| Compound | System | Theory | Remark | Initial-state contribution to the defect-induced C 1s binding-energy shift of an atom 1.4 Å from the defect's center [eV] | Initial-state Si 2p core-level shift (CLS) in binding energy due to the defect for a single atom at 1.8 Å from its centre (lower in value of 2 inequivalent sites there) [eV] | Defect-induced Si 2p core-level binding energy shift (initial-state approximation, single atom at 1.8 Å from the defect centre, higher-valued of 2 groups there) [eV] | Initial-state ΔBE(Si 2p) due to the defect (avg. of 2 atoms, 2.6 Å from defect center) [eV] | Initial-state ΔBE(C 1s) due to the defect (avg. of 4 atoms, 2.8 Å from defect center) [eV] | Initial-state contribution to the defect-induced Si 2p binding-energy shift of an atom 3.0 Å from the defect's center [eV] |
|---|---|---|---|---|---|---|---|---|---|
| SiO2 on the basal planes of 4H-SiC | interstitial C (charge 0; spin moment 2 μB; 6.8 Å into the 4H-SiC from the interface at the Si face (0001) of 4H-SiC; nearest its centre are C at 0.0 Å, C at 1.4 Å and Si at 1.8 Å) in a stack | PBEsol on HSE06 geometries | atoms' shifts narrowly missed their lab check; one small model of the interface | -0.33 | -0.37 | -0.17 | -0.28 | -0.11 | 0.04 |